Calculated properties

hydroxylated monoclinic HfO2(001), with 7.6 bridging OH per nm², then modified (OH replaced by Br: 5.7 per nm²), recoil ejection of HfBr from the surface, kick along the outward normal to the group HfBr as a whole with ligands that it shared with its neighbours, which has 4 Hf-O, 1 Hf-Br and 1 Br-Hf bonds to the surface and whose Hf lies 2.67 Å below the highest atom, 1.06 nm² cell at 0 K, one trajectory after a recoil of 15.82 eV, the departing fragment being the kicked atoms with any ligands that hung on them, less any that have broken away by r2SCAN molecular dynamics (remark: may be off, as the trajectory didn't conserve energy well) → kinetic energy of the departing fragment along the normal (at 16.3 fs) 13.89 eV, kinetic energy of the departing fragment along the normal (at 31.3 fs) 11.06 eV, kinetic energy of the departing fragment along the normal (at 50.8 fs) 8.15 eV, kinetic energy of the departing fragment along the normal (at 71.8 fs) 5.96 eV, kinetic energy of the departing fragment along the normal (at 98.8 fs) 4.12 eV, kinetic energy of the departing fragment along the normal (at 128.8 fs) 2.83 eV